Crystal & Symmetry & Theory & Remark & Result & measured \\
\hline
Nd$_{2}$Sn$_{2}$O$_{7}$ & Fd-3m, cubic & r²SCANh & 4f levels left out & calculated E$_{g}$^dir 4.45 eV & band gap = 3.5 eV (pyrochlore) \\
LiTaO3 & Pnma & hybrid DFT (HSE06) & - & calculated E$_{g}$^dir 4.27 eV; calculated E$_{gap}$ with SO coupling 4.27 eV & LiTaO3 (R3c): smallest direct gap = 4.9 eV (298 K), band gap = 4.7 eV \\